Simulation summary

Crystal, Space group, Case, Functional, Electronic DOS in a window of about ±0.4 eV centered on the Fermi energy [states/eV per atom]
trigonal ZrHfCS, No. 164, "neutral interstitial C (C_i), periodic cell with 32 atoms", HSE06 hybrid DFT, 0.203
tetragonal ScHfP2 (scandium hafnium phosphide), No. 141, "Mo substituting for Hf (Mo_Hf), 1 out of 8", r2SCAN+SOC, 0.313
tetragonal intermetallic YHfCu4, No. 123, -, HSE06 hybrid DFT, 0.309
hexagonal AlZnCuY3Mg3, No. 174, -, HSEsol, 0.535